Simulation summary

Q: What does DFT-PBEsol give for the (010) facet of ordered In$_{1.5}$Ga$_{0.5}$NAs (Cm) (9.6 Å film)?
A: The CBM depth below vacuum is 4.5 eV.

Task: estimate the MS-B86bl result for a 2D slab of ReSeTe (P$\bar{1}$) (1 layer).
Answer: CBM depth below vacuum 3.6 eV

Task: estimate the DFT-PBEsol result for the (010) facet of CdPbOCl$_2$ (P2$_1$/c) (12.1 Å film).
Answer: CBM depth below vacuum 3.6 eV

Q: What does DFT-r2SCAN give for the (010) surface of Rb3LuF6 (C2/m) (6.6 Å film)?
A: The CBM depth below vacuum is 0.9 eV.

Task: estimate the DFT-r2SCAN result for the (10$\bar{1}$0) facet of TiLiRb$_2$Cl$_6$ (P$\bar{3}$m1) (6.0 Å film).
Answer: CBM depth below vacuum 3.3 eV

Task: estimate the DFT-r2SCAN result for the (110) surface of SrSnS2 (P21/m) (8.8 Å film).
Answer: CBM depth below vacuum 2.6 eV

Task: estimate the DFT-HSE06 result for the (100) facet of mercury selenide (Pmmn) (10.8 Å film).
Answer: CBM depth below vacuum 4.7 eV

Q: What does DFT-PBEsol give for the (100) facet of potassium orthovanadate (I$\bar{4}$2m) (5.6 Å film)?
A: The CBM depth below vacuum is 0.9 eV.

Q: What does r2SCAN+D3(BJ) give for a 2D slab of ordered Hf$_{0.5}$Zr$_{0.5}$S$_{0.5}$Se$_{1.5}$ (Cm) (2 layers) (remark: doubtful)?
A: The CBM depth below vacuum is 5.2 eV.

Task: estimate the DFT-HSE06 result for the (11$\bar{2}$0) facet of BiAlS$_2$ (R$\bar{3}$m) (10.5 Å film).
Answer: CBM depth below vacuum 4.5 eV

Q: What does DFT-PBEsol give for the (100) surface of CsIO3 (Pmn21) (13.1 Å film)?
A: The CBM depth below vacuum is 3.2 eV.

Q: What does DFT-r2SCAN give for the (11$\bar{2}$0) facet of FeCs$_2$F$_6$ (P$\bar{3}$m1) (9.1 Å film)?
A: The CBM depth below vacuum is 6.0 eV.

Task: estimate the DFT-HSE06 result for the (100) facet of AuLiS$_2$ (C2/m) (16.8 Å film).
Answer: CBM depth below vacuum 5.3 eV

Task: estimate the DFT-r2SCAN result for the (100) facet of BaBF$_5$ (Pmn2$_1$) (5.0 Å film).
Answer: CBM depth below vacuum 1.3 eV

Q: What does r2SCAN+rVV10+SOC give for a 2D slab of ReMoS$_4$ (Cm) (2 layers) (remark: doubtful)?
A: The CBM depth below vacuum is 4.6 eV.

Q: What does DFT-PBEsol give for the (001) surface of ZnSb2 (P21/c) (8.6 Å film)?
A: The CBM depth below vacuum is 3.9 eV.

Task: estimate the DFT-PBEsol result for the (110) facet of Cs$_2$SiH$_6$ (Fm$\bar{3}$m) (5.9 Å film).
Answer: CBM depth below vacuum 1.9 eV

Q: What does DFT-PBEsol give for the (001) facet of Ra$_2$GeO$_4$ (I4/mmm) (6.7 Å film)?
A: The CBM depth below vacuum is 1.1 eV.

Q: What does DFT-HSE06 give for the (11$\bar{2}$0) facet of ordered Cs$_{0.5}$Rb$_{0.5}$LaO$_2$ (P$\bar{6}$m2) (3.7 Å film)?
A: The CBM depth below vacuum is 0.8 eV.

Q: What does PBE0@PBE give for the (11$\bar{2}$0) facet of BeMgSe$_2$ (P3m1) (11.6 Å film)?
A: The CBM depth below vacuum is 2.2 eV.

Task: estimate the DFT (LDA) result for the (010) facet of ordered Cd$_{0.8}$Hg$_{0.2}$S$_{0.6}$Se$_{0.4}$ (Imm2) (10.5 Å film).
Answer: CBM depth below vacuum 4.7 eV

Task: estimate the mTASK result for the (11-20) surface of In2Al2NP3 (P3m1) (5.8 Å film).
Answer: CBM depth below vacuum 3.3 eV

Task: estimate the DFT-PBEsol result for the (010) facet of W$_2$SrO$_6$ (C2/m) (4.4 Å film).
Answer: CBM depth below vacuum 3.9 eV

Task: estimate the MS-B86bl result for the (110) facet of Sr$_2$OTe (Cmcm) (16.2 Å film).
Answer: CBM depth below vacuum 2.0 eV

Task: estimate the TM result for Se-site S ($\mathrm{S_{Se}}$) in a sheet of AgScP$_2$Se$_6$ (1 in 18).
Answer: CBM depth below vacuum 4.0 eV

Task: estimate the HSEsol result for a 2D slab of ordered Cd$_{0.5}$Hg$_{0.5}$Te.
Answer: CBM depth below vacuum 3.7 eV

Q: What does BLYP give for the (110) facet of PbSr$_4$S$_5$ (I4/m) (13.3 Å film)?
A: The CBM depth below vacuum is 1.0 eV.

Q: What does DFT-r2SCAN give for a 2D slab of ZrS$_2$Br$_2$?
A: The CBM depth below vacuum is 4.6 eV.

Task: estimate the DFT-PBEsol result for the orthorhombic RbSrCl3(001) surface (Pnma) (3.8 Å thick film).
Answer: CBM depth below vacuum 2.0 eV

Task: estimate the DFT (LDA) result for a sheet of PdP2S6 (C2) (3 layers).
Answer: CBM depth below vacuum 5.5 eV

Task: estimate the DFT (LDA) result for the (110) facet of LiRbO (Pnma) (9.2 Å film).
Answer: CBM depth below vacuum 1.5 eV

Q: What does HSE12 give for the (100) facet of HgPtCs$_2$Br$_6$ (I4/mmm) (15.6 Å film)?
A: The CBM depth below vacuum is 4.3 eV.